{"formula": "Sr2TiO4 (Ruddlesden-Popper)", "case": "fully relaxed", "xc": "DFT-LDA", "remark": "not checked against measurements", "energy relative to 1 perovskite SrTiO3 + 1 rock-salt SrO [meV per formula unit]": -190.1}